Computed values

Al3Fe2 (I4/mmm) / r2SCAN, from the Fermi surface / directionally averaged Drude plasma energy: 2.97 eV
NaTeOF5 (P1) / an optimally tuned hybrid with spin-orbit coupling / calculated Eg: 7.21 eV
Mg2SeS (I-42d) / evGW0 / calculated Eg: 5.19 eV
α-CoV2O6 (C2/m), (11-2) surface / r2SCAN+U+rVV10 / γ_surf: 1.13 J/m2
Rh2NiScB(100) surface (P4/mmm), no spin / r2SCAN / γ_surf: 2.22 J/m2
FeTa4Si3 (I4/mcm) / r2SCAN / theoretical density: 11.97 g cm⁻³ / cohesive energy: 6.85 eV per atom / total density of states (TDOS) at EF: 0.464 per eV per atom
La2O2Te (lanthanum oxytelluride) (I4/mmm), (103) slab / HSE06, as a correction to r2SCAN (remark: about 1.9 eV more on a face of like energy) / ionization energy (HSE06): 4.41 eV / HSE06 electron affinity: 1.64 eV
Sc3Hf6Co8 (I4/mmm) / r2SCAN / net spin moment: 0.37 μB per atom
CsRbSe2 (P-62m) / HSE06 / calculated Eg: 2.03 eV
CaIrIn2 (Pnma) / r2SCAN / net spin moment: 0.00 μB per atom
BaRb2SiO4(111) surface (P2_13) / r2SCAN / γ_surf: 0.55 J/m2
Zr9Be8PbSi8Bi (P3m1) / PBEsol / theoretical density: 6.01 g cm⁻³ / formation energy with respect to competing phases: 28 meV per atom / total density of states (TDOS) at EF: 0.22 per eV per atom